{"formula": "CuAl3PN5", "sg": "C2221", "case": "(051) surface", "xc": "r2SCAN meta-GGA", "γ_surf [J m-2]": 2.52}
{"formula": "rhombohedral ZnGeF₆", "sg": "No. 148", "xc": "r²SCAN+rVV10", "formation energy from the elements [eV atom⁻¹]": -2.69}